Calculated properties

crystal, system, theory, remark, result
amorphous HfO2 with 6.7 OH per nm², "trimethoxy(propyl)silane adsorbed, 1.19 nm² cell", transition-state theory on optB88-vdW//r²SCAN+rVV10, not checked against measurements; one patch of a glass that a learned potential made, Arrhenius activation energy of molecular desorption (250 °C) 1.46 eV; log10 of the rate constant of molecular desorption in s⁻¹ (150 °C) 3.3; log10 of the rate constant of molecular desorption in s⁻¹ (250 °C) 6.7; log10 of the rate constant of molecular desorption in s⁻¹ (350 °C) 8.9; log10 of the rate constant of molecular desorption in s⁻¹ (450 °C) 10.5
bare Cu(111), "imidazole adsorbed, 0.88 nm² cell", transition-state theory on r²SCAN+rVV10, -, Arrhenius activation energy of molecular desorption (250 °C) 0.91 eV; log10 of the prefactor of molecular desorption in s⁻¹ (250 °C) 16.5; log10 of the rate constant of molecular desorption in s⁻¹ (150 °C) 5.6; log10 of the rate constant of molecular desorption in s⁻¹ (250 °C) 7.7; log10 of the rate constant of molecular desorption in s⁻¹ (350 °C) 9.1; log10 of the rate constant of molecular desorption in s⁻¹ (450 °C) 10.1
clean W(110), "tetrakis(ethylmethylamido)hafnium adsorbed on a full inhibitor layer of butanethiol (bound by BuSH → C4H9* + S* + ½ H2; 2.7 per nm²), less one molecule per cell,, 1.48 nm² of surface per supercell", transition-state theory on rev-vdW-DF2//r²SCAN+rVV10, not checked against measurements; with estimated vibrations, Arrhenius activation energy of molecular desorption (250 °C) 0.94 eV; log10 of the rate constant of molecular desorption in s⁻¹ (150 °C) 9.2; log10 of the rate constant of molecular desorption in s⁻¹ (250 °C) 11.4; log10 of the rate constant of molecular desorption in s⁻¹ (350 °C) 12.8
a-TiO₂ with a surface OH coverage of 4.1 per nm², "tetrakis(dimethylamido)hafnium adsorbed on a full inhibitor layer of 3-hexyne (bound by hexyne + H* → C6H11*; 2.7 per nm²), less one molecule per cell,, 1.46 nm² of surface per supercell", transition-state theory on optB88-vdW//r²SCAN+rVV10, not checked against measurements; it binds more strongly between the inhibitors; one patch of a glass that a learned potential made; rates may be too high at low temperature; with estimated vibrations, Arrhenius activation energy of molecular desorption (250 °C) 1.01 eV; log10 of the rate constant of molecular desorption in s⁻¹ (150 °C) 7.0; log10 of the rate constant of molecular desorption in s⁻¹ (250 °C) 9.3; log10 of the rate constant of molecular desorption in s⁻¹ (350 °C) 10.9
amorphous Al2O3 with 7.2 OH per nm², "bis(ethylcyclopentadienyl)ruthenium adsorbed on a full inhibitor layer of ethanol (bound by EtOH + OH* → C2H5O* + H2O; 5.4 per nm²), less one molecule per cell,, 1.11 nm² cell", transition-state theory on optB88-vdW//r²SCAN+rVV10, not checked against measurements; one patch of a glass that a learned potential made; the slab has a lower form; with estimated vibrations, Arrhenius activation energy of molecular desorption (250 °C) 1.02 eV; log10 of the rate constant of molecular desorption in s⁻¹ (150 °C) 6.0; log10 of the rate constant of molecular desorption in s⁻¹ (250 °C) 8.4; log10 of the rate constant of molecular desorption in s⁻¹ (350 °C) 10.0
"methylated amorphous SiO2 (a model of SiOCH), with 2.8 Si-CH3 and 1.4 OH per nm²", "MoF6 adsorbed, 1.45 nm² cell", transition-state theory on HSE06-D3(BJ)//r²SCAN+rVV10, not checked against measurements; one patch of a glass that a learned potential made; the slab may have a lower form, Arrhenius activation energy of molecular desorption (250 °C) 0.45 eV; log10 of the rate constant of molecular desorption in s⁻¹ (150 °C) 10.1; log10 of the rate constant of molecular desorption in s⁻¹ (250 °C) 11.2; log10 of the rate constant of molecular desorption in s⁻¹ (350 °C) 11.9; log10 of the rate constant of molecular desorption in s⁻¹ (450 °C) 12.3
"OH- and NH-terminated β-Si₃N₄(0001) (6.0 OH/nm², 6.0 NH/nm²)", "tricarbonyl(1,3-cyclohexadiene)ruthenium adsorbed, 1.50 nm² of surface per supercell", transition-state theory on ωB97M-V//r²SCAN+rVV10, not checked against measurements; the slab has a lower form, Arrhenius activation energy of molecular desorption (250 °C) 0.60 eV; log10 of the rate constant of molecular desorption in s⁻¹ (150 °C) 10.8; log10 of the rate constant of molecular desorption in s⁻¹ (250 °C) 12.2; log10 of the rate constant of molecular desorption in s⁻¹ (350 °C) 13.1
clean Mo(110), "bis(tert-butylimido)bis(dimethylamido)molybdenum adsorbed on a full inhibitor layer of (dimethylamino)trimethylsilane (bound by SiMe3(NMe2) → SiC5H14N* + ½ H2; 2.0 per nm²), 1.54 nm² of surface per supercell", transition-state theory on rev-vdW-DF2//r²SCAN+rVV10, "not checked against measurements; the inhibitors move aside, over an unknown barrier; with estimated vibrations", Arrhenius activation energy of molecular desorption (250 °C) 0.96 eV; log10 of the rate constant of molecular desorption in s⁻¹ (150 °C) 8.2; log10 of the rate constant of molecular desorption in s⁻¹ (250 °C) 10.4; log10 of the rate constant of molecular desorption in s⁻¹ (350 °C) 11.9
bare TiN(100), "WCl5 adsorbed on a full inhibitor layer of acetylacetone (enol) (bound by Hacac → C5H7O2* + ½ H2; 3.4 per nm²), less one molecule per cell,, 1.78 nm² cell", transition-state theory on optB88-vdW//r²SCAN+rVV10, not checked against measurements; with estimated vibrations, Arrhenius activation energy of molecular desorption (400 °C) 2.48 eV; log10 of the rate constant of molecular desorption in s⁻¹ (250 °C) -4.3; log10 of the rate constant of molecular desorption in s⁻¹ (400 °C) 1.0; log10 of the rate constant of molecular desorption in s⁻¹ (550 °C) 4.4
OH-terminated a-WO₃ (4.1 OH/nm²) as a model for tungsten native oxide, "bis(ethylcyclopentadienyl)ruthenium adsorbed on a full inhibitor layer of acetic acid (bound by AcOH + OH* → C2H3O2* + H2O; 3.4 per nm²), 1.46 nm² of surface per supercell", transition-state theory on r²SCAN+rVV10, "not checked against measurements; may be too low, as electrons probably enter the slab's coarsely sampled conduction band; one patch of a glass that a learned potential made; with estimated vibrations", Arrhenius activation energy of molecular desorption (250 °C) 0.78 eV; log10 of the prefactor of molecular desorption in s⁻¹ (250 °C) 18.2; log10 of the rate constant of molecular desorption in s⁻¹ (150 °C) 8.9; log10 of the rate constant of molecular desorption in s⁻¹ (250 °C) 10.7; log10 of the rate constant of molecular desorption in s⁻¹ (350 °C) 11.9
clean Ru(0001), "(cyclopentadienyl)tris(dimethylamido)hafnium adsorbed on a full inhibitor layer of hexafluoroacetylacetone (enol) (bound by Hhfac → C5HO2F6* + ½ H2; 2.5 per nm²), 1.57 nm² of surface per supercell", transition-state theory on r²SCAN+rVV10, not checked against measurements; with estimated vibrations, Arrhenius activation energy of molecular desorption (250 °C) 0.72 eV; log10 of the prefactor of molecular desorption in s⁻¹ (250 °C) 19.1; log10 of the rate constant of molecular desorption in s⁻¹ (150 °C) 10.5; log10 of the rate constant of molecular desorption in s⁻¹ (250 °C) 12.2
bare C54-TiSi2(001), "butanethiol adsorbed, 1.57 nm² cell", transition-state theory on rev-vdW-DF2//r²SCAN+rVV10, not checked against measurements; the slab has a lower form, Arrhenius activation energy of molecular desorption (250 °C) 1.29 eV; log10 of the rate constant of molecular desorption in s⁻¹ (150 °C) 2.6; log10 of the rate constant of molecular desorption in s⁻¹ (250 °C) 5.5; log10 of the rate constant of molecular desorption in s⁻¹ (350 °C) 7.5; log10 of the rate constant of molecular desorption in s⁻¹ (450 °C) 8.9
disordered RuO₂ on Ru(0001) with an OH density of 3.8 nm⁻² (ruthenium native-oxide model), "MoCl5 adsorbed, 1.57 nm² of surface per supercell", transition-state theory on optB88-vdW//r²SCAN+rVV10, not checked against measurements; includes a change of the surface's moments; includes a rearrangement of the surface; its electronic state is in doubt; one patch of a glass that a learned potential made, Arrhenius activation energy of molecular desorption (250 °C) 2.28 eV; log10 of the rate constant of molecular desorption in s⁻¹ (150 °C) -8.8; log10 of the rate constant of molecular desorption in s⁻¹ (250 °C) -3.6; log10 of the rate constant of molecular desorption in s⁻¹ (350 °C) -0.1; log10 of the rate constant of molecular desorption in s⁻¹ (450 °C) 2.5
clean Pt(111), "HfCl4 adsorbed, 1.07 nm² of surface per supercell", transition-state theory on optB88-vdW//r²SCAN+rVV10, not checked against measurements; its electronic state is in doubt, Arrhenius activation energy of molecular desorption (250 °C) 1.41 eV; log10 of the rate constant of molecular desorption in s⁻¹ (150 °C) 0.3; log10 of the rate constant of molecular desorption in s⁻¹ (250 °C) 3.5; log10 of the rate constant of molecular desorption in s⁻¹ (350 °C) 5.7; log10 of the rate constant of molecular desorption in s⁻¹ (450 °C) 7.2
a-Ta₂O₅ with a surface OH coverage of 4.7 per nm², "bis(ethylcyclopentadienyl)ruthenium adsorbed on a full inhibitor layer of aniline (bound by aniline + OH* → C6H6N* + H2O; 3.9 per nm²), less one molecule per cell,, 1.27 nm² of surface per supercell", transition-state theory on HSE06-D3(BJ)//r²SCAN+rVV10, not checked against measurements; crowded by its periodic images; one patch of a glass that a learned potential made; the slab has a lower form; with estimated vibrations, Arrhenius activation energy of molecular desorption (250 °C) 0.69 eV; log10 of the rate constant of molecular desorption in s⁻¹ (150 °C) 10.0; log10 of the rate constant of molecular desorption in s⁻¹ (250 °C) 11.6; log10 of the rate constant of molecular desorption in s⁻¹ (350 °C) 12.6
bare NiAl(110), "HfCl4 adsorbed, 0.92 nm² cell", transition-state theory on r²SCAN+rVV10, not checked against measurements, Arrhenius activation energy of molecular desorption (250 °C) 1.45 eV; log10 of the prefactor of molecular desorption in s⁻¹ (250 °C) 16.8; log10 of the rate constant of molecular desorption in s⁻¹ (150 °C) -0.5; log10 of the rate constant of molecular desorption in s⁻¹ (250 °C) 2.9; log10 of the rate constant of molecular desorption in s⁻¹ (350 °C) 5.1; log10 of the rate constant of molecular desorption in s⁻¹ (450 °C) 6.7